* Al$_3$GaPNAs$_2$ (No. 38): PBEsol+D3(BJ) (remark: doubtful: it includes the strain energy of another functional's geometry) enthalpy of mixing ΔH$_{mix}$ from the Amm2 end members Al$_3$GaN$_2$As$_2$ and Al$_3$GaP$_2$As$_2$ 84.45 meV/atom